Q: What does HSE06-D3(BJ) on r2SCAN+rVV10 geometries give for a bilayer of H-WSTe (Te-W-S from the bottom) on MoSe2 in AbA CbC stacking (sites lettered from the bottom, anions in capitals, strained to a common lattice) (remark: not checked against measurements; sensitive to the layer spacing, which this method didn't relax)?
A: The energy relative to AbA BaB stacking is 63.00 meV per unit cell.

Q: What does HSE06 ΔSCF on r2SCAN+rVV10 geometries give for an N atom (in C2H6N; bonded to 2 C, and to Mg of the surface) of the adsorbed product of the step SiMe3(NMe2) → SiMe3* + NMe2* on pristine MgO(100) (surface concentration Γ = 0.71 nm⁻²) (remark: not checked against measurements; the product may have lower forms)?
A: The core-level N 1s binding-energy shift (relative to N bonded to 2 C and Si in gaseous SiMe3(NMe2)) is -3.37 eV.

Task: estimate the r2SCAN+rVV10 result for the reaction N-H* + SiHCl3 → N-SiCl3* + H2 (first ligand exchange) on β-Si3N4(0001) with 6.0 NH2 and 6.0 NH per nm² (1.50 nm² cell).
Answer: highest occupied level of the slab (before the step, relative to vacuum) -4.24 eV, lowest unoccupied level of the slab (before the step, relative to vacuum) -0.54 eV, highest occupied level of the slab (after the step, with any gaseous product gone, relative to vacuum) -4.87 eV and lowest unoccupied level of the slab (after the step, with any gaseous product gone, relative to vacuum) -0.96 eV

Task: estimate the r2SCAN result for a Si DB (back bonds: 2 Ge, 1 Si) near the HfO2/SiO2/Si0.75Ge0.25(001) interface (Si0.75Ge0.25 pseudomorphic to Si) (0.6 Å into the Si0.75Ge0.25 from interface 4, the lower (001) face of Si0.75Ge0.25 against SiO2, total charge 0, reaction: Si• + HCl → Si-Cl + H) (remark: one path at one site in one model; a route with other bond changes is lower; the released atom ends up bonded, not free; only H's modes are counted; not checked against measurements).
Answer: zero-point correction to the forward barrier (with hydrogen) -0.125 eV, zero-point correction to the forward barrier (with deuterium) -0.088 eV, zero-point correction to the reverse barrier (with hydrogen) -0.088 eV, zero-point correction to the reverse barrier (with deuterium) -0.062 eV, zero-point correction to the reaction energy (with hydrogen) -0.037 eV and zero-point correction to the reaction energy (with deuterium) -0.026 eV

Q: What does r2SCAN+SOC + Boltzmann transport with a constant mean free path give for rhodium germanide (space group Pnma, #62) (relaxed using the r2SCAN functional, b the shortest axis and c the longest) (remark: the same calculation in r2SCAN missed its lab check; so anisotropic that a polycrystal's value can lie far from the mean)?
A: The apparent carrier density from the size of the mean Hall coefficient at 295 K is 2.65 ×10²² cm⁻³ and the Hall mobility at 295 K per nm of mean free path is 1.66 cm²/(V s).

Q: What does r2SCAN+rVV10 give for the ligand transfer F* + BBr3 → Br* + BFBr2, which hands Br to a top Si atom (originally bonded to 3 O and 1 F) on (101) surface of α-cristobalite SiO2 with 4.9 F/nm² (1.63 nm² supercell) (remark: not checked against measurements)?
A: The adsorption energy before reaction (negative if bound) is -0.38 eV, the reaction energy (from the separated reactants to the separated products) is -0.08 eV, the reaction energy (from the separated reactants to the adsorbed products, before desorption) is -0.45 eV and the desorption energy of the gaseous product is 0.37 eV.

Q: What does RPBE on r2SCAN geometries give for Li on Ta's site in amorphous Ru50Ta50 (mean over sites) (remark: not checked against measurements; a learned potential made the glass; only 2 sites gave a value; sites were chosen for an easy hop of the host's atom)?
A: The binding energy to a neighbouring Ta vacancy (positive if they attract) is 0.01 eV and the barrier to hop into a neighbouring Ta vacancy is 0.14 eV.

Task: estimate the HSE06 ΔSCF result for an O atom (bonded to 3 Al at 1.77 to 1.87 Å; 4.3 Å from the defect's centre; 4.6 Å into the amorphous Al2O3 from the interface) at an O vacancy (charge 0; 0.4 Å into the amorphous Al2O3 from the interface) in a stack of amorphous InGaZnO4 capped with amorphous Al2O3 (remark: atoms' shifts narrowly missed their lab check; one small model of the interface; includes a wider rearrangement of the stack; the band offset between the layers probably has the wrong sign).
Answer: core-level O 1s binding-energy shift (relative to the mean line inside the amorphous InGaZnO4 without the defect) -0.31 eV

Task: estimate the r2SCAN with semicore states result for an O atom (bonded to 5 Zn at 1.90 to 2.29 Å) in amorphous In-Zn oxide (In:Zn = 1:5) (defect-free, quenched sample 2) (remark: such values missed their lab check; a learned potential made the glass).
Answer: quadrupole coupling C_Q of ¹⁷O 1.31 MHz

Q: What does r2SCAN give for an O atom (bonded to 3 Ga; 3.84 Å from the defect) at an O vacancy holding two H (charge +2; as one H on metal and a hydroxyl; the missing O was bonded to 4 Ga; nearest metals Ga at 1.8 Å, Ga at 2.1 Å, Ga at 2.2 Å, Ga at 2.4 Å and Ga at 3.3 Å) in amorphous Ga2O3 (remark: not checked against measurements; a learned potential made the glass; without the cell's charged background, about 0.2 eV higher per unit of positive charge; with the core hole its sign may differ)?
A: The initial-state O 1s binding-energy shift (relative to its element's mean in the defect-free film) is 0.13 eV and the initial-state O 1s binding-energy shift (relative to the same atom without the defect) is 0.15 eV.

Q: What does optB88-vdW//rev-vdW-DF2 give for the bond scission of adsorbed SiH2F that gives SiHF* and H* on molybdenum (321) (remark: not checked against measurements)?
A: The reaction energy (each species adsorbed separately) is -0.36 eV.

Q: What does rev-vdW-DF2 give for the reaction Al(N(CH3)2)2Cl* → Al(N(CH3)2)Cl* + N(CH3)2* on Al-terminated Al3Ti(110)?
A: The Al-N distance in the transition state (breaking bond) is 2.83 Å, the magnitude of the transition state's imaginary frequency (rigid slab) is 163 cm-1, the net Bader charge on the adsorbate in the transition state is -1.39 e and the zero-point correction to the forward barrier is -0.04 eV.

Task: estimate the DD-RSH-CAM result for a Fe interstitial in monoclinic zirconium dioxide (space group P2_1/c, #14) (remark: a lower state may be missing; this method missed its lab check on levels).
Answer: zero phonon line (electron capture at charge +3) 4.32 eV, relaxation energy (electron capture at charge +3) 1.50 eV, mean phonon energy (electron capture at charge +3) 83 meV, lower bound on the Huang Rhys factor (electron capture at charge +3) 18.1, classical barrier to nonradiative capture (electron capture at charge +3) 1.33 eV and emission peak if radiative (electron capture at charge +3) 2.82 eV

Q: What does r2SCAN+rVV10 give for a Si_3≡Si• defect near the interface of the HfO2/SiO2/Si(001) stack (0.6 Å into the Si from interface 4, the lower (001) face of Si against SiO2, total charge 0, reaction: Si-F + H2O → Si-OH + HF) (remark: one path at one site in one model; not checked against measurements)?
A: The energy of the initial state relative to the neutral passivated site alone and H2O in the gas is -0.01 eV, the energy of the transition state relative to the neutral passivated site alone and H2O in the gas is 1.31 eV and the energy of the final state relative to the neutral passivated site alone and H2O in the gas is 0.30 eV.

Task: estimate the RPBE + dilute-defect thermodynamics result for antisite Al on the Mo sublattice in Al8 Mo3 (space group C2/m, #12) (Mo 2a site, β = 101°) (remark: not checked against measurements).
Answer: effective formation energy at low temperature (stoichiometric crystal) 2.71 eV

Q: What does LDA give for polar orthorhombic ZrO2 (space group 29) with cation-site Mg at 3.12% and compensating O vacancies on 1.56% of the O sublattice ((111) film with εxx = εyy = +2% in the film plane, one Zr31MgO63 SQS supercell, homogeneous reversal via space group Pbcm, O atoms traversing the cation planes) (remark: not checked against measurements)?
A: The switching barrier is 142.6 meV per formula unit, the energy of the reversed state relative to the start, with the dopants left in place is -0.8 meV per formula unit and the spontaneous polarization (half the charge switched along c) is 69.2 μC/cm².